* solid B3N3Cl6 (SMILES ClB1N(Cl)B(Cl)N(Cl)B(Cl)N1Cl), molecular crystal, space group R3, 1 formula unit per primitive cell: rev-vdW-DF2 density 2.149 g/cm³, lattice constant a 8.806 Å, lattice constant c 9.912 Å, lowest optical phonon wavenumber at Γ 65 cm-1
* monoclinic (P21/c) ZrO2 with Eu on 6.25% of the cation sites and compensating vacancies on 1.56% of the O sites, stress-free, one quasi-random Zr30Eu2O63 cell: r2SCAN+rVV10 density 5.889 g/cm³, effective polar phonon frequency 343 cm-1
* GaN (wurtzite), Nd content 33.3% of cation sites, zero stress, one Ga32Nd16N48 special quasirandom structure (SQS): r2SCAN+rVV10 density 6.529 g/cm³, effective polar phonon frequency (perpendicular to c) 433 cm-1, effective polar phonon frequency (along c) 379 cm-1
* polar orthorhombic (Pca21) Hf0.5Zr0.5O2 with Ca on 3.12% of the cation sites and Ta on 6.25% of the cation sites, stress-free, one quasi-random Zr15Hf14Ta2CaO64 cell: r2SCAN+rVV10 density 8.201 g/cm³, effective polar phonon frequency 307 cm-1
* solid Bi(C8H18PS2)3 (C8H18PS2 has SMILES CC(C)CP(=S)([S-])CC(C)C), molecular solid crystallizing in P21/c, primitive cell containing 4 formula units: rev-vdW-DF2 density 1.550 g/cm³, lattice constant along the unique axis 10.758 Å
* tetragonal (P42/nmc) HfO2 with Sc on 6.25% of the cation sites and V on 6.25% of the cation sites, stress-free, one quasi-random Hf28Sc2V2O64 cell: r2SCAN+rVV10 (remark: the tetragonal cell is distorted, and is tetragonal only on average) density 9.772 g/cm³
* solid Mn(C5H5)(C3H4)(CO)2 (C3H4 has SMILES C=C=C), molecular solid crystallizing in P21/c, primitive cell containing 8 formula units: rev-vdW-DF2 density 1.623 g/cm³, lattice constant along the unique axis 7.276 Å
* aluminium (Al) [Fm-3m, #225], palladium atoms randomly occupying aluminum lattice sites, 12.0 defects per 100 lattice sites: DFT-PBEsol density 3.87 g/cm³, volume change from the perfect crystal with as many sites (uncertain by 0.5 points or more) -3.4 %
* solid C14H29BN2 (SMILES C#CB(N(C(C)C)C(C)C)N(C(C)C)C(C)C), molecular crystal, space group Pbca, 8 formula units per primitive cell: rev-vdW-DF2 density 1.030 g/cm³, shortest lattice constant 7.718 Å, middle lattice constant 17.650 Å, longest lattice constant 22.372 Å